| formula | system | theory | remark | result |
|---|---|---|---|---|
| cleavage of the Ga–P bond by HF in water for the Ga(OH)2(H2O)-PH2 cluster model of GaP | 4 further explicit waters, etchant at 1 mol/L, a path on which the metal first binds the new group | ωB97M-V/C-PCM//B3LYP-D4 | this method missed its lab check; in ωB97M-V/SMD it lies below a neighboring minimum, so is no barrier from that side; includes the metal's uptake of water; the metal may hold too few waters | TS3 free energy vs. free reactants (Ga-P bond rupture, 25 °C) -32.6 kJ/mol |
| aqueous-phase silicon–nitrogen bond hydrolysis assisted by HF in silicon nitride modeled as the SiF3-NHSiH3 cluster | 3 further explicit waters, etchant at 1 mol/L, associative path | r²SCAN-D4/SMD//B3LYP-D4 | this method missed its lab check; no saddle was found, so a constrained structure stands in for it | TS3 free energy vs. free reactants (Si-N bond rupture, 25 °C) -5.0 kJ/mol |
| Y–O bond cleavage in Y(OH)2(H2O)-OY(OH)2(H2O) (a cluster model of Y2O3) by HF together with H3O⁺ in aqueous solution | 3 further explicit waters, etchant at 1 mol/L, its parts already together, a path on which the metal first binds the new group | LC-ωPBE-D3(BJ)/SMD//B3LYP-D4 | this method missed its lab check; in ωB97M-V/SMD it lies below a neighboring minimum, so is no barrier from that side; includes the metal's uptake of water; the metal may hold too few waters; forms with a further bridge, which can be much lower, were left out | TS3 free energy vs. free reactants (Y-O bond rupture, 25 °C) -151.2 kJ/mol |
| Si-Si bond cleavage in Si(SiH3)(OH)2-SiH3 (a cluster model of silicon) by HF2⁻ in aqueous solution | 3 further explicit waters, etchant at 1 mol/L, associative path | ωB97M-V/SMD//B3LYP-D4 | this method missed its lab check; in ωB97M-V/SMD it lies below a neighboring minimum, so is no barrier from that side | Gibbs energy ΔG of transition state 3 (hydrogen transfer step) with respect to infinitely separated reactants at 25 °C 34.7 kJ/mol |
| Si nitride Si-N scission by H2SO4 (Si(NHSiH3)2(OH)-NHSiH3 cluster, aqueous phase) | 3 further explicit waters, etchant at 1 mol/L, its parts already together, associative path | LC-ωPBE-D3(BJ)/SMD//B3LYP-D4 | this method missed its lab check | TS3 free energy vs. free reactants (Si-N bond rupture, 25 °C) 9.4 kJ/mol; relative free energy of the product complex (PC) at 25 °C, with the sum of the isolated reactants set to zero -41.1 kJ/mol |
| scission of the Si-N bond of Si(NH2)3-NHSiH3 (a Si3N4 model cluster) by OH⁻ in aqueous solution | 3 further explicit waters, etchant at 1 mol/L, associative path | r²SCAN-D4/SMD//B3LYP-D4 | this method missed its lab check; in ωB97M-V/SMD it lies below a neighboring minimum, so is no barrier from that side | TS3 free energy vs. free reactants (Si-N bond rupture, 25 °C) 61.2 kJ/mol |
| reaction in water in which HF, acting with H3PO4, cleaves the Si–O bond of a SiF3-OSi(OH)3 cluster used to model SiO2 | 3 further explicit waters, etchant at 1 mol/L, its parts already together, associative path | r²SCAN-D4/SMD//B3LYP-D4 | this method missed its lab check; in ωB97M-V/SMD it lies below a neighboring minimum, so is no barrier from that side | Gibbs energy ΔG of transition state 3 (hydrogen transfer step) with respect to infinitely separated reactants at 25 °C 0.5 kJ/mol; ΔG‡ of TS4 (H transfer) measured from the separated reactants at 25 °C 16.9 kJ/mol |
| reaction of the OH⁻ ion with Si(GeH3)3-H (a cluster model of SiGe) in water that breaks the Si-H bond | 3 further explicit waters, etchant at 1 mol/L, associative path | LC-ωPBE-D3(BJ)/SMD//B3LYP-D4 | this method missed its lab check; in ωB97M-V/SMD it lies below a neighboring minimum, so is no barrier from that side | Gibbs energy ΔG of transition state 3 (hydrogen transfer step) with respect to infinitely separated reactants at 25 °C 70.1 kJ/mol |
| cleavage of the Si–O bond by HF in water for the Si(OH)3-OSiH3 cluster model of SiO2 | 6 further explicit waters, etchant at 1 mol/L, associative path | ωB97M-V/C-PCM//B3LYP-D4 | this method missed its lab check; in ωB97M-V/SMD it lies below a neighboring minimum, so is no barrier from that side | TS3 free energy vs. free reactants (Si-O bond rupture, 25 °C) 39.7 kJ/mol |
| the aqueous oxidation of the Ge-Ge bond of GeF3-GeH3 (a cluster model of germanium) by peracetic acid | 3 further explicit waters, etchant at 1 mol/L, multistep oxidation | LC-ωPBE-D3(BJ)/SMD//B3LYP-D4 | this method missed its lab check; no saddle was found, so a constrained structure stands in for it | Gibbs free energy of TS3 (Ge-O bond formation) relative to the separated reactants at 25 °C 34.6 kJ/mol |
| the aqueous cleavage of the B-O bond of B(OH)F-OSi(OH)3 (a cluster model of borosilicate glass) by HF with H3O⁺ | 3 further explicit waters, etchant at 1 mol/L, its parts already together, associative path | LC-ωPBE-D3(BJ)/SMD//B3LYP-D4 | this method missed its lab check; no saddle was found, so a constrained structure stands in for it | TS3 free energy vs. free reactants (B-O bond rupture, 25 °C) 39.3 kJ/mol |
| breaking of the Si-N bond of the SiN_x model cluster Si(NH2)2F-NHSiH3 by the HF/H3O⁺ pair in water | 3 further explicit waters, etchant at 1 mol/L, its parts already together, associative path | ωB97M-V/C-PCM//B3LYP-D4 | this method missed its lab check; in ωB97M-V/SMD it lies below a neighboring minimum, so is no barrier from that side | Gibbs energy ΔG of transition state 3 (hydrogen transfer step) with respect to infinitely separated reactants at 25 °C -101.6 kJ/mol |
| Si nitride Si-N scission by HF (Si(OH)F2-NHSiH3 cluster, aqueous phase) | 3 further explicit waters, etchant at 1 mol/L, associative path | r²SCAN-D4/SMD//B3LYP-D4 | this method missed its lab check; no saddle was found, so a constrained structure stands in for it | TS3 free energy vs. free reactants (Si-N bond rupture, 25 °C) -11.3 kJ/mol |
| the aqueous cleavage of the Si-N bond of Si(OH)3-NHSiH3 (a cluster model of silicon nitride) by HF2⁻ with NH4⁺ | 3 further explicit waters, etchant at 1 mol/L, its parts already together, associative path | ωB97M-V/C-PCM//B3LYP-D4 | this method missed its lab check; in ωB97M-V/SMD it lies below a neighboring minimum, so is no barrier from that side | TS3 free energy vs. free reactants (Si-N bond rupture, 25 °C) -4.4 kJ/mol |
| H3PO4-assisted attack of water on Si(OH)3-OHf(OH)3 (a cluster representing hafnium silicate) that breaks the Si–O bond in aqueous solution | 3 further explicit waters, etchant at 1 mol/L, associative path | r²SCAN-D4/SMD//B3LYP-D4 | this method missed its lab check; in ωB97M-V/SMD it lies below a neighboring minimum, so is no barrier from that side; includes the metal's uptake of water; the metal may hold too few waters; forms with a further bridge, which can be much lower, were left out | TS3 free energy vs. free reactants (Si-O bond rupture, 25 °C) -2.6 kJ/mol |
| Si nitride Si-N scission by HF (Si(OH)3-NHSiF3 cluster, aqueous phase) | 3 further explicit waters, etchant at 1 mol/L, associative path | ωB97M-V/C-PCM//B3LYP-D4 | this method missed its lab check; in ωB97M-V/SMD it lies below a neighboring minimum, so is no barrier from that side | TS3 free energy vs. free reactants (Si-N bond rupture, 25 °C) 9.0 kJ/mol |
| OH⁻ attack on the germanium model cluster GeH(GeH3)F-H in water with cleavage of the Ge–H bond | 3 further explicit waters, etchant at 1 mol/L, associative path | r²SCAN-D4/SMD//B3LYP-D4 | this method missed its lab check; in ωB97M-V/SMD it lies below a neighboring minimum, so is no barrier from that side | Gibbs energy ΔG of transition state 3 (hydrogen transfer step) with respect to infinitely separated reactants at 25 °C 74.6 kJ/mol |
| H3O⁺-mediated Si–N hydrolysis in the SiN_x cluster model Si(NHSiH3)(NH2)2-NHSiH3 in aqueous acid | 3 further explicit waters, etchant at 1 mol/L, associative path | ωB97M-V/SMD//B3LYP-D4 | this method missed its lab check; in ωB97M-V/SMD it lies below a neighboring minimum, so is no barrier from that side | TS3 Gibbs energy vs. free reactants (3 H transfers, 25 °C) 1.2 kJ/mol; ΔG‡ of TS4 (H transfer) measured from the separated reactants at 25 °C 5.7 kJ/mol |
| H3O⁺-assisted cleavage of the Si-O bond in the HSQ model cluster SiH(OH)2-OSiH3 by aqueous HF | 3 further explicit waters, etchant at 1 mol/L, its parts already together, associative path | ωB97M-V/C-PCM//B3LYP-D4 | this method missed its lab check; in ωB97M-V/SMD it lies below a neighboring minimum, so is no barrier from that side | TS3 free energy vs. free reactants (Si-O bond rupture, 25 °C) 36.0 kJ/mol |
| breaking of the Si-N bond of the SiN_x model cluster Si(NHSiH3)2(NH2)-NH2 by the HF/H3O⁺ pair in water | 3 further explicit waters, etchant at 1 mol/L, its parts already together, associative path | ωB97M-V/C-PCM//B3LYP-D4 | this method missed its lab check; no saddle was found, so a constrained structure stands in for it | TS3 free energy vs. free reactants (Si-N bond rupture, 25 °C) -74.7 kJ/mol |
| the aqueous cleavage of the Sb-O bond of Sb(OH)2-OSb(OH)2 (a cluster model of the native oxide of a III-V compound of Sb) by HCl | 3 further explicit waters, etchant at 1 mol/L, its parts already together, associative path | PBE0-D3(BJ)/SMD//B3LYP-D4 | this method missed its lab check; no saddle was found, so a constrained structure stands in for it | TS3 free energy vs. free reactants (Sb-O bond rupture, 25 °C) -4.8 kJ/mol |
| the aqueous cleavage of the Si-O bond of Si(OPO(OH)2)(OSiH3)2-OSiH3 (a cluster model of SiO2) by water | 3 further explicit waters, in pure water, associative path | ωB97M-V/SMD//B3LYP-D4 | this method missed its lab check; in ωB97M-V/SMD it lies below a neighboring minimum, so is no barrier from that side | Gibbs energy ΔG of transition state 3 (hydrogen transfer step) with respect to infinitely separated reactants at 25 °C 36.4 kJ/mol |
| aqueous reaction Si(NH2)3-NHSiH3 + F⁻ + NH4⁺ (Si–N cleavage, silicon nitride cluster model) | 3 further explicit waters, etchant at 1 mol/L, its parts already together, associative path | r²SCAN-D4/SMD//B3LYP-D4 | this method missed its lab check; in ωB97M-V/SMD it lies below a neighboring minimum, so is no barrier from that side | TS3 free energy vs. free reactants (Si-N bond rupture, 25 °C) 21.1 kJ/mol |
| cleavage of the In–Sb bond by HF in water for the InCl2(H2O)-SbH2 cluster model of InSb | 3 further explicit waters, etchant at 1 mol/L, a path on which the metal first binds the new group | ωB97M-V/C-PCM//B3LYP-D4 | this method missed its lab check; the vibrations don't confirm a saddle; includes the metal's uptake of water; the metal may hold too few waters | TS3 free energy vs. free reactants (In-Sb bond rupture, 25 °C) 47.3 kJ/mol |
| HF attack on SiH3–OSiH3 (molecular model of hydridosilsesquioxane) in water with cleavage of the Si–O bond | 3 further explicit waters, etchant at 1 mol/L, associative path | LC-ωPBE-D3(BJ)/SMD//B3LYP-D4 | this method missed its lab check; no saddle was found, so a constrained structure stands in for it | TS3 free energy vs. free reactants (Si-O bond rupture, 25 °C) 29.9 kJ/mol |
| the aqueous cleavage of the Ga-As bond of GaCl2(H2O)-AsH2 (a cluster model of GaAs) by HCl | 3 further explicit waters, etchant at 1 mol/L, its parts already together, a path on which the metal first binds the new group | ωB97M-V/SMD//B3LYP-D4 | this method missed its lab check; in ωB97M-V/SMD it lies below a neighboring minimum, so is no barrier from that side; includes the metal's uptake of water; the metal may hold too few waters | TS3 free energy vs. free reactants (Ga-As bond rupture, 25 °C) -3.6 kJ/mol |
| reaction of the HF2⁻ anion with Si(OH)F2–OSiH3 (model compound for SiO2) that cleaves the Si–O linkage in water | 6 further explicit waters, etchant at 1 mol/L, associative path | PBE0-D3(BJ)/SMD//B3LYP-D4 | this method missed its lab check; in ωB97M-V/SMD it lies below a neighboring minimum, so is no barrier from that side | Gibbs energy ΔG of transition state 3 (hydrogen transfer step) with respect to infinitely separated reactants at 25 °C 1.7 kJ/mol |
| the aqueous cleavage of the Si-O bond of SiF3-OSi(OH)2F (a cluster model of SiO2) by acid hydrolysis with H3O⁺ | 3 further explicit waters, etchant at 1 mol/L, associative path | ωB97M-V/SMD//B3LYP-D4 | this method missed its lab check; in ωB97M-V/SMD it lies below a neighboring minimum, so is no barrier from that side; probably too high, as the hydronium must stay beside the bond | Gibbs energy ΔG of transition state 3 (hydrogen transfer step) with respect to infinitely separated reactants at 25 °C 63.7 kJ/mol |
| Si-Si bond cleavage in SiF3-Si(SiH3)3 (a cluster model of silicon) by OH⁻ in aqueous solution | 3 further explicit waters, etchant at 1 mol/L, associative path | ωB97M-V/SMD//B3LYP-D4 | this method missed its lab check; in ωB97M-V/SMD it lies below a neighboring minimum, so is no barrier from that side | Gibbs energy ΔG of transition state 3 (hydrogen transfer step) with respect to infinitely separated reactants at 25 °C -48.0 kJ/mol |
| Si–O scission by H3PO4(aq) in the SiF3-OAs(OH)2 cluster representing As-doped oxide | 3 further explicit waters, etchant at 1 mol/L, associative path | ωB97M-V/SMD//B3LYP-D4 | this method missed its lab check; in ωB97M-V/SMD it lies below a neighboring minimum, so is no barrier from that side; a structure keeps a stray imaginary mode | Gibbs energy ΔG of transition state 3 (hydrogen transfer step) with respect to infinitely separated reactants at 25 °C 23.3 kJ/mol |
| the aqueous cleavage of the Si-O bond of Si(OH)F2-OH by HF | 3 further explicit waters, etchant at 1 mol/L, associative path | LC-ωPBE-D3(BJ)/SMD//B3LYP-D4 | this method missed its lab check; the vibrations don't confirm a saddle | TS3 free energy vs. free reactants (Si-O bond rupture, 25 °C) 31.5 kJ/mol |
| scission of the Si-N bond of Si(OH)2F-NHSiH3 (a Si3N4 model cluster) by OH⁻ in aqueous solution | 3 further explicit waters, etchant at 1 mol/L, associative path | ωB97M-V/SMD//B3LYP-D4 | this method missed its lab check; in ωB97M-V/SMD it lies below a neighboring minimum, so is no barrier from that side | Gibbs energy ΔG of transition state 3 (hydrogen transfer step) with respect to infinitely separated reactants at 25 °C 10.4 kJ/mol |